Formula; Symmetry; Case; Functional; Remark; Result
TaFeBa4O8; Cmmm; -; PBE+U; -; atomic volume 16.1 Å³/atom
Mg4TiN4; P-43m; on the lattice of Mg4ZrN4; DFT-PBE; "doubtful; without LO-TO splitting"; maximum zone-center phonon frequency (no LO-TO splitting) 536 cm^-1